First-principles data

reaction Al(CH3CH(CH2)CH3)3I* → Al(CH3CH(CH2)CH3)2I* + CH3CH(CH2)CH3* on Al/Cu-terminated η2-CuAl(001) (axes b < c < a)
functional: r²SCAN+rVV10//rev-vdW-DF2
remark: the same calculation in rev-vdW-DF2 missed its lab check; no saddle was found on the path
forward barrier on the proposed reaction coordinate, measured from the adsorbed reactant: 0.63 eV

O on C's site with added H near the interface of nitrided SiO2 on the polar faces of 4H-SiC, 3.3 Å into the 4H-SiC from interface 1, the Si face, (0001), of 4H-SiC against nitrided SiO2
functional: HISS
remark: one site in one model; a metastable level in HSE06; the same calculation in HSE06 missed its lab check
Fermi level above the 4H-SiC VBM at which charge states +3 and +2 have equal formation energy: 1.93 eV